formula; symmetry; case; theory; remark; result
hydroxylated TiO₂ (anatase) (001), terminal OH density 4.7/nm²; -; "band of the Ti-O stretch of OH bonded to Ti (mixed with the bend of OH bonded to Ti; torsion of OH bonded to Ti; the higher in wavenumber of 2 such; 4 modes per cell), cell area 1.3 nm²"; r2SCAN+rVV10; the real surface's full reconstruction is left out; "average length of the stretching bonds 1.770 angstrom; k_∥ (Cartesian, interatomic, along the bond) 23.0 eV/Å²; weight of the assigned motion in the band 58 %"
Ti₂CN; I4₁/amd, tetragonal; vacancy-mediated vanadium diffusion, atomically ordered alloy, impurity substituting for titanium and paired with a vacant titanium site; PBEsol on r2SCAN geometries; not checked against measurements; solute–vacancy binding energy (positive = attractive) 0.18 eV
a-InGaZnO (In:Ga:Zn = 5:1:3); -; "H atom (of a hydroxyl; nearest O at 0.977 and 2.06 Å; its O has Zn at 2.10 Å (which has 5 O), In at 2.16 Å (6 O), In at 2.23 Å (5 O)) at interstitial H (charge +1; as a hydroxyl; nearest metals Zn at 2.4 Å, Zn at 2.5 Å, Zn at 2.5 Å, In at 2.6 Å and In at 2.7 Å)"; HSE06 on r2SCAN geometries; "such values missed their lab check, which had only other elements; a learned potential made the glass; the structure isn't a minimum in HSE06; includes a lasting rearrangement of the glass"; "nuclear quadrupole coupling constant C_Q of ²H 0.263 MHz; EFG asymmetry parameter η 0.02"
a-InGaO (In:Ga = 3:1); -; O atom (bonded to 2 In and 1 Ga at 1.95 to 2.09 Å), quenched sample no. 8, free of defects; HSE06 on r2SCAN geometries; "such values missed their lab check; a learned potential made the glass"; ¹⁷O quadrupolar coupling constant C_Q 4.25 MHz
hafnium(IV) oxide; Pca2₁, orthorhombic; Hᵢ-Ta_Hf associate, most favourable atomic arrangement for each defect charge; r²SCAN; not checked against measurements; "relaxation volume in charge state 0 -0.9 Å^3; strain derivative of the formation energy in charge state 0 under tensile biaxial strain in the (001) plane 15 meV/%; ∂E_form/∂ε for [100] uniaxial loading with free lateral relaxation, tensile strain positive, charge 0 25 meV/%"
Pt adatom defect on a suspended 1T-ZrS₂ monolayer; -; -; dielectric-dependent range-separated hybrid r2SCAN; -; "favoured charge state q for E_F in the middle of the gap 0.00 e; q_max (stable charge states) 2 e; minimum stable defect charge q_min -1 e"
w-aluminium nitride; -; Na_Al center, atoms exchanged with reservoirs of the pure elements; HSE06; not checked against measurements; "formation energy (E_F = E_g/2) 5.56 eV; favored charge state for the Fermi level at the gap center -2 e; E_f(q = +1, E_F = E_VBM) 7.10 eV; E_f(q = 0, E_F = E_VBM) 8.00 eV; E_f(q = -1, E_F = E_VBM) 9.34 eV; E_f(q = -2, E_F = E_VBM) 11.16 eV"
beryllium monoxide; P6₃mc, hexagonal; wurtzite phase, under pure shear stress on the (0001) plane in the [2-1-10] direction; RPBE; the same calculation in r2SCAN missed its lab check; theoretical strength in shear τ_th (first local maximum of the Cauchy stress) 25.3 GPa
monoclinic zirconium(IV) oxide; -; Mg_Zr-C_O associate, charge -2, at a 3-fold site of O, C1 symmetry, atom: the defect's C, with 1 O and 3 Zr as neighbours; r²SCAN; -; "highest local vibrational mode (LVM) frequency with only this atom allowed to move 744 cm-1; Einstein-oscillator wavenumber ν̃_E for one atom vibrating along its second-stiffest axis in an otherwise rigid lattice 480 cm-1; lowest vibrational wavenumber from the single-atom partial Hessian (all other atoms frozen) 450 cm-1"
the transition state of the gas-phase reaction HfCpCl3 + Si(OH)(OSiH3)3 → Hf(OH)Cl3 + Si(OSiH3)3(cyclo[CHCHCHCHCH]); -; "singlet path; second reactant: a molecular model of a lone silanol; surface modeled: silica"; ωB97X-D3(BJ); another of the model's groups binds in the highest saddle, which may lie too low; "breaking hafnium–carbon bond distance 2.53 angstrom; Hf-C Mayer bond order (breaking bond) 0.66; breaking silicon–oxygen bond distance 1.74 angstrom; Si-O Mayer bond order (breaking bond) 0.95; bond-forming Hf···O distance 2.18 angstrom; MBO of the forming Hf–O bond 0.52"
solution-phase exchange [Ge(OH)₅]⁻ + C₆H₅NO₂ ⇄ [Ge(C₆H₄NO₂)(OH)₄]⁻ + H₂O (solvent: water); -; ligand, in any protonation state: picolinate; r2SCAN-D4/SMD//B3LYP-D4 with 12 explicit outer waters; not checked against measurements, and ωB97M-V/SMD's mean absolute error on binding constants is 2.5 log units; log K value for the reaction at 25 °C 5.8
gas-phase ligand exchange via proton transfer RuCl₄ + CH₃CH(CH₃)OH → Ru(CH₃CH(CH₃)O)Cl₃ + HCl; -; -; transition-state theory with Eckart tunneling on r2SCAN-D4//ωB97X-D3(BJ); "the same calculation in ωB97M-V missed its lab check on rates; a ground state's spin is unsure"; "log10 of the high-pressure-limit rate constant (cm³ molecule⁻¹ s⁻¹) at 100 °C -14.5; log10 of the high-pressure-limit rate constant (cm³ molecule⁻¹ s⁻¹) at 200 °C -14.6; log10 of the high-pressure-limit rate constant (cm³ molecule⁻¹ s⁻¹) at 300 °C -14.6; log10 of the high-pressure-limit rate constant (cm³ molecule⁻¹ s⁻¹) at 400 °C -14.6"
hexagonal gallium mononitride; -; Ir_Ga center, charge 0, spin 1, about Cs symmetry, nucleus: N with 3 Ga at 1.92 to 1.93 Å and 1 Ir at 2.13 Å, 2.13 Å from the atom with the most spin; PBEsol on HSE06 geometries; -; "¹⁴N Fermi contact hyperfine constant 15.0 MHz; axial part b of the ¹⁴N hyperfine interaction (A∥ = a_iso + 2b) 3.28 MHz; ¹⁴N quadrupole coupling constant e²qQ/h 0.39 MHz; spin density integrated over the atom's Voronoi cell 0.203 electrons"
pristine RuO₂(110); -; ordered monolayer of the sulfonic acid C12H26O3S (R-SO3H → RSO3* + H*, R = dodecyl, H* on a surface anion), molecules packed at 3.4 per nm², 2 to a cell; r2SCAN+rVV10 on rev-vdW-DF2 geometries; "not checked against measurements; r2SCAN+rVV10's magnetism here may be an artefact"; substrate work function before coating 5.61 eV
low-density a-InGaZnO₄ (ρ = 4.75 g/cm³); -; "Ga atom (bonded to 4 O; 1.68 Å from the defect) at an O vacancy (charge +2; the missing O was bonded to 2 Ga and 2 Zn; nearest metals Ga at 1.7 Å, Zn at 2.1 Å, Ga at 2.5 Å, Zn at 2.7 Å and Ga at 3.1 Å)"; LAK on r2SCAN geometries; "such values missed their lab check; a learned potential made the glass; includes a lasting rearrangement of the glass"; ⁷¹Ga quadrupolar coupling constant C_Q 15.9 MHz
diamond cubic elemental silicon; -; Mnᵢ-B_Si associate, net spin moment: 5 μB for charge +1, 4 μB for charge 0; HISS + one-dimensional multiphonon theory with HSE06 coupling; "from an extrapolated curve; other routes probably dominate; such values missed their lab check badly, and real capture can be far faster"; direct multiphonon electron capture cross-section at 300 K, charge state +1 5.6e-16 cm²